Calculated properties

compound; space group; system; method; remark; surface energy [J/m²]
Pt4CuAl3; Fmmm; (100) slab, film 7.9 angstroms in thickness; DFT-r2SCAN; -; 1.78
MgLa2SnO6; R-3; (11-20) slab, film 5.7 angstroms in thickness; optB88-vdW; doubtful: it includes the strain energy of another functional's geometry; 1.31
MgY2GeO6; R-3; (11-20) slab, film 8.1 angstroms in thickness; DFT-HSE06; -; 1.13
TaNiB; Cmcm; (001) slab, film 9.1 angstroms in thickness; SG4; -; 3.56
TiIr3; P63/mmc; (10-11) surface, 9.6 Å film; SG4; doubtful: it includes the strain energy of another functional's geometry; 3.29
VPdS2; P-6m2; (11-20) slab, film 9.2 angstroms in thickness; WC; doubtful: it includes the strain energy of another functional's geometry; 1.15
Ti2WRu; P4/mmm; (110) slab, film 4.3 angstroms in thickness; DFT-r2SCAN; -; 2.57
HfTaB4; P6/mmm; (11-20) slab, film 4.7 angstroms in thickness; DFT-PBEsol; -; 3.44
Ca5Ga; P4/mmm; (110) slab, film 10.6 angstroms in thickness; PET-MAD-S 1.6 (machine-learned potential); -; 0.56
TiTaIr2; P4/mmm; (110) surface, 6.1 Å film; DFT (LDA); doubtful: it includes the strain energy of another functional's geometry; 2.92
Sr2Ag2PBi; P3m1; (11-20) surface, 9.3 Å film; DFT-HSE06; doubtful: it includes the strain energy of another functional's geometry; 0.51
Zr2TaC2N; P3m1; (11-20) surface, 9.7 Å film; MS-PBEl; doubtful: it includes the strain energy of another functional's geometry; 2.87
CaNiGe; P4/nmm; (100) slab, film 12.4 angstroms in thickness; SCAN+rVV10; doubtful: it includes the strain energy of another functional's geometry; 1.12
PbCO2Cl; C2/m; (110) slab, film 12.4 angstroms in thickness; BLYP; doubtful: it includes the strain energy of another functional's geometry; 0.05
ZrPt7Ge2; I4/mmm; (100) surface, 6.0 Å film; r2SCAN+D3(BJ); -; 2.27
Sn2Ge3SeTe4; Imm2; (010) slab, film 12.0 angstroms in thickness; PET-OMat-S (machine-learned potential); -; 0.08